Calculated properties

PuKRbBr6 (P-31c) was studied in r2SCAN+rVV10, where its enthalpy of formation equals -1.8 eV/atom.